Computed values

Crystal  Symmetry  System  Functional  Remark  IP [eV]  observed
ordered Sb$_2$S$_{2.5}$Se$_{0.5}$  Cm, No. 8  two-dimensional crystal, 1-layer-thick film  HSE06@PBE  doubtful  5.8  -
ordered Sn$_{0.5}$Ge$_{0.5}$Se  P2$_1$/m, No. 11  two-dimensional crystal, 1-layer-thick film  rev-vdW-DF2  doubtful  4.5  -
HfSiO4  Cmmm  (010) surface, 9.8 Å film  LDA  -  7.1  -
InTe  P-6m2  sheet, 3 layers  r2SCAN+D3(BJ)  -  5.1  -
BaSnS$_2$  -  film, in (010) orientation,, thickness ≈ 12 Å, Ca substituted for the outermost Ba  GGA-PBEsol  -  4.4  -
TiGaCl$_6$  R3, No. 146  two-dimensional crystal, 1-layer-thick film  HSE06  -  7.0  -
(110) zinc-blende indium antimonide surface  -  11.6 Å slab  GGA-PBE  -  4.4  ionisation energy 4.77 eV (single crystal, (110) face, photoelectric threshold)
(11$\bar{2}$0) GaAlNAs surface  R3m, No. 160  5.3 Å slab  GGA-PBEsol  -  4.8  -